DFT results

Task: estimate the r2SCAN result for the C–As complex (C_As–As_Ga) in GaAs (charge -1, C3v symmetry, atom: the defect's C, with 3 Ga and 1 As as neighbours) (remark: the cell may be too small).
Answer: highest local vibrational mode (LVM) frequency with only this atom allowed to move 523 cm-1, single-atom vibrational frequency along the axis of intermediate stiffness with all other atoms frozen 523 cm-1 and lowest vibrational wavenumber from the single-atom partial Hessian (all other atoms frozen) 436 cm-1

Task: estimate the r2SCAN result for interstitial C (C_i) in β-Si3N4 (charge -1, Cs symmetry, atom: the defect's C, with 1 N and 3 Si as neighbours).
Answer: highest local vibrational mode (LVM) frequency with only this atom allowed to move 902 cm-1, single-atom vibrational frequency along the axis of intermediate stiffness with all other atoms frozen 820 cm-1 and lowest vibrational wavenumber from the single-atom partial Hessian (all other atoms frozen) 699 cm-1

Q: What does PBEsol at r2SCAN's lattice give for P on the O site (P_O) in monoclinic HfO2 (charge +1, at a 3-fold site of O, C1 symmetry, atom: the defect's P, with 1 O and 3 Hf as neighbours)?
A: The highest local vibrational mode (LVM) frequency with only this atom allowed to move is 468 cm-1.

Q: What does r2SCAN give for C on O's site in β-Ga2O3 [C2/m] (charge +4, at a 4-fold site of Ga and a 3-fold site of O, C1 symmetry, atom: the defect's C, with 3 O as neighbours) (remark: further local modes may be missing)?
A: The highest local vibrational mode (LVM) frequency with only this atom allowed to move is 1268 cm-1, the single-atom vibrational frequency along the axis of intermediate stiffness with all other atoms frozen is 1241 cm-1 and the lowest vibrational wavenumber from the single-atom partial Hessian (all other atoms frozen) is 686 cm-1.

Q: What does r2SCAN give for Al on the Zn site (Al_Zn) in InGaZnO4 [P2/m] (Ga and Zn ordered in rows, charge +1, Cs symmetry, atom: the defect's Al, with 5 O as neighbours)?
A: The highest local vibrational mode (LVM) frequency with only this atom allowed to move is 519 cm-1, the single-atom vibrational frequency along the axis of intermediate stiffness with all other atoms frozen is 506 cm-1 and the lowest vibrational wavenumber from the single-atom partial Hessian (all other atoms frozen) is 365 cm-1.

Task: estimate the r2SCAN result for C on O's site next to C on O's site in monoclinic ZrO2 [P21/c] (charge +2, at a 3-fold site of O, C1 symmetry, atom: one of the defect's two C, with 1 C and 3 Zr as neighbours) (remark: the structure may be metastable in r2SCAN).
Answer: highest local vibrational mode (LVM) frequency with only this atom allowed to move 1364 cm-1, single-atom vibrational frequency along the axis of intermediate stiffness with all other atoms frozen 473 cm-1 and lowest vibrational wavenumber from the single-atom partial Hessian (all other atoms frozen) 344 cm-1

Task: estimate the r2SCAN result for the S–B complex (S_Si–B_Si) in Si (charge 0, C3v symmetry, atom: the defect's S, with 3 Si as neighbours).
Answer: highest local vibrational mode (LVM) frequency with only this atom allowed to move 272 cm-1, single-atom vibrational frequency along the axis of intermediate stiffness with all other atoms frozen 267 cm-1 and lowest vibrational wavenumber from the single-atom partial Hessian (all other atoms frozen) 194 cm-1

Q: What does PBEsol at r2SCAN's lattice give for F on the O site (F_O) in alpha-Al2O3 (charge +1, C2 symmetry, atom: the defect's F, with 4 Al as neighbours)?
A: The highest local vibrational mode (LVM) frequency with only this atom allowed to move is 404 cm-1.

Task: estimate the r2SCAN result for P on the Si site (P_Si) in hafnon (HfSiO4) (charge +1, D2d symmetry, atom: the defect's P, with 4 O as neighbours).
Answer: highest local vibrational mode (LVM) frequency with only this atom allowed to move 808 cm-1, single-atom vibrational frequency along the axis of intermediate stiffness with all other atoms frozen 705 cm-1 and lowest vibrational wavenumber from the single-atom partial Hessian (all other atoms frozen) 705 cm-1

Task: estimate the r2SCAN result for Si on Hf's site next to interstitial H in HfZrO4 [Pc] (polar orthorhombic phase, Hf and Zr in alternate (001) planes, charge +1, C1 symmetry, atom: the defect's Si, with 6 O and 1 H as neighbours) (remark: the structure may be metastable in r2SCAN).
Answer: highest local vibrational mode (LVM) frequency with only this atom allowed to move 513 cm-1, single-atom vibrational frequency along the axis of intermediate stiffness with all other atoms frozen 471 cm-1 and lowest vibrational wavenumber from the single-atom partial Hessian (all other atoms frozen) 431 cm-1

Task: estimate the r2SCAN result for the O–F complex (O_i–F_i) in 4H-SiC (4H polytype, charge +1, Cs symmetry, atom: the defect's F, with 1 C and 1 Si as neighbours).
Answer: highest local vibrational mode (LVM) frequency with only this atom allowed to move 624 cm-1, single-atom vibrational frequency along the axis of intermediate stiffness with all other atoms frozen 500 cm-1 and lowest vibrational wavenumber from the single-atom partial Hessian (all other atoms frozen) 439 cm-1

Task: estimate the PBEsol at r2SCAN's lattice result for the O–Ge complex (O_i–Ge_Si) in low quartz (SiO2) (charge -1, C1 symmetry, atom: the defect's O, with 1 Si, 1 Ge and 1 O as neighbours).
Answer: highest local vibrational mode (LVM) frequency with only this atom allowed to move 575 cm-1

Q: What does r2SCAN give for the H–Sc complex (H_i–Sc_Ga) in GaN (charge +1, Cs symmetry, atom: the defect's H, with 1 N as neighbours)?
A: The highest local vibrational mode (LVM) frequency with only this atom allowed to move is 3232 cm-1, the single-atom vibrational frequency along the axis of intermediate stiffness with all other atoms frozen is 992 cm-1 and the lowest vibrational wavenumber from the single-atom partial Hessian (all other atoms frozen) is 949 cm-1.

Q: What does r2SCAN give for the H–B complex (H_i–B_Mg) in MgO (charge 0, C3v symmetry, atom: the defect's B, with 1 H, 3 O and 3 Mg as neighbours)?
A: The highest local vibrational mode (LVM) frequency with only this atom allowed to move is 1119 cm-1, the single-atom vibrational frequency along the axis of intermediate stiffness with all other atoms frozen is 657 cm-1 and the lowest vibrational wavenumber from the single-atom partial Hessian (all other atoms frozen) is 656 cm-1.

Q: What does r2SCAN give for interstitial H in anatase TiO2 [I41/amd] (charge +1, Cs symmetry, atom: the defect's H, with 1 O as neighbours)?
A: The highest local vibrational mode (LVM) frequency with only this atom allowed to move is 3471 cm-1, the single-atom vibrational frequency along the axis of intermediate stiffness with all other atoms frozen is 895 cm-1 and the lowest vibrational wavenumber from the single-atom partial Hessian (all other atoms frozen) is 737 cm-1.

Q: What does r2SCAN give for the O–Ga complex (O_i–Ga_In) in c-In2O3 (charge +2, C1 symmetry, atom: the defect's O, with 2 O and 1 Ga as neighbours)?
A: The highest local vibrational mode (LVM) frequency with only this atom allowed to move is 713 cm-1, the single-atom vibrational frequency along the axis of intermediate stiffness with all other atoms frozen is 519 cm-1 and the lowest vibrational wavenumber from the single-atom partial Hessian (all other atoms frozen) is 395 cm-1.

Task: estimate the r2SCAN result for the H–F complex (H_i–F_O) in ZrSiO4 [I4_1/amd] (charge -1, C1 symmetry, atom: the defect's H, with 1 Si as neighbours) (remark: a nearby empty level may soften the modes too much).
Answer: highest local vibrational mode (LVM) frequency with only this atom allowed to move 2245 cm-1, single-atom vibrational frequency along the axis of intermediate stiffness with all other atoms frozen 1317 cm-1 and lowest vibrational wavenumber from the single-atom partial Hessian (all other atoms frozen) 742 cm-1

Task: estimate the r2SCAN result for interstitial B in C [Fd-3m] (charge +1, Cs but nearly C2v symmetry, atom: the defect's B, with 3 C as neighbours) (remark: the structure may be metastable in r2SCAN).
Answer: highest local vibrational mode (LVM) frequency with only this atom allowed to move 1402 cm-1, single-atom vibrational frequency along the axis of intermediate stiffness with all other atoms frozen 1125 cm-1 and lowest vibrational wavenumber from the single-atom partial Hessian (all other atoms frozen) 514 cm-1

Task: estimate the r2SCAN result for the vacancy–C complex (v_S–C_S) in molybdenite (MoS2) [P6_3/mmc] (2H polytype, at the measured lattice, charge -2, C3v symmetry, atom: the defect's C, with 3 Mo as neighbours).
Answer: highest local vibrational mode (LVM) frequency with only this atom allowed to move 686 cm-1, single-atom vibrational frequency along the axis of intermediate stiffness with all other atoms frozen 679 cm-1 and lowest vibrational wavenumber from the single-atom partial Hessian (all other atoms frozen) 457 cm-1

Task: estimate the r2SCAN result for a native P interstitial (P_i) in GaP (charge +1, Cs symmetry, atom: the defect's P, with 2 P and 1 Ga as neighbours) (remark: further local modes may be missing).
Answer: highest local vibrational mode (LVM) frequency with only this atom allowed to move 371 cm-1, single-atom vibrational frequency along the axis of intermediate stiffness with all other atoms frozen 368 cm-1 and lowest vibrational wavenumber from the single-atom partial Hessian (all other atoms frozen) 276 cm-1

Task: estimate the r2SCAN result for the vacancy–B complex (v_Si–B_Si) in zinc-blende Si0.5Ge0.5 (an ordered alloy, charge -1, Cs symmetry, atom: the defect's B, with 4 Ge as neighbours) (remark: a nearby empty level may soften the modes too much; another spin is lower in r2SCAN).
Answer: highest local vibrational mode (LVM) frequency with only this atom allowed to move 547 cm-1, single-atom vibrational frequency along the axis of intermediate stiffness with all other atoms frozen 532 cm-1 and lowest vibrational wavenumber from the single-atom partial Hessian (all other atoms frozen) 464 cm-1

Task: estimate the PBEsol at r2SCAN's lattice result for the C–Be complex (C_N–Be_Al) in AlN (charge 0, C3v symmetry, atom: the defect's C, with 3 Al as neighbours).
Answer: highest local vibrational mode (LVM) frequency with only this atom allowed to move 711 cm-1

Task: estimate the r2SCAN result for the H–vacancy complex (H_i–v_O) in sinoite (Si2N2O) (charge +1, Cs symmetry, atom: the defect's H, with 2 Si as neighbours) (remark: the H fills the vacancy).
Answer: highest local vibrational mode (LVM) frequency with only this atom allowed to move 1504 cm-1, single-atom vibrational frequency along the axis of intermediate stiffness with all other atoms frozen 891 cm-1 and lowest vibrational wavenumber from the single-atom partial Hessian (all other atoms frozen) 850 cm-1